Simulation summary

## Al2GaAs3 in Imm2, orthorhombic, (010) surface plane, 18.3 Å thick layer
GGA-PBEsol results
remark: doubtful: it includes the strain energy of another functional's geometry
γ_surf: 0.85 J m-2

## ZrTi2 in P-6m2, hexagonal, (11-20) surface plane, 9.4 Å thick layer
EAM (force field) results
γ_surf: 1.30 J m-2

## B1 scandium monosulfide, (001) surface plane, 12.9 Å thick layer
GGA-PBEsol results
γ_surf: 0.59 J m-2

## SnPbSi6 in R3m, rhombohedral, (11-20) surface plane, 8.2 Å thick layer
GGA-PBE results
γ_surf: 0.68 J m-2

## Mg3STe2 in P3m1, trigonal, (11-20) surface plane, 4.4 Å thick layer
PBE+D4 results
remark: doubtful: it includes the strain energy of another functional's geometry
γ_surf: 0.41 J m-2

## Ga2Al3As5 in Cm, (11-20) surface, 8.0 Å film
SCAN results
remark: doubtful: it includes the strain energy of another functional's geometry
γ_surf: 0.81 J m-2

## Cd2SSe in P3m1, trigonal, (11-20) surface plane, 8.6 Å thick layer
PET-OMat-S (machine-learned potential) results
γ_surf: 0.25 J m-2

## gold in I4/mmm, tetragonal, (100) surface plane, 15.2 Å thick layer
DFT-LDA results
γ_surf: 1.58 J m-2
lab value: Au (Fm-3m): mean surface energy = 1.37 J/m² (measurement temperature uncertain)

## rock-salt zirconium nitride in Fm-3m, cubic, (001) surface plane, 15.9 Å thick layer
GGA-PBEsol results
γ_surf: 1.60 J m-2

## HZO in Pmmn, orthorhombic, (010) surface plane, 3.6 Å thick layer
GGA-PBEsol results
γ_surf: 0.99 J m-2

## ScTaRu2 in Fm-3m, cubic, (110) surface plane, 4.4 Å thick layer
GGA-PBEsol results
γ_surf: 2.31 J m-2

## PbRuO4 in P-42_1m, tetragonal, (100) surface plane, 4.7 Å thick layer
MACE-MPA-0 (machine-learned potential) results
γ_surf: 0.27 J m-2